Calculations on HfZrO4 (Pmmn) with HSE06@PBE yield a calculated band gap of 6.22 eV.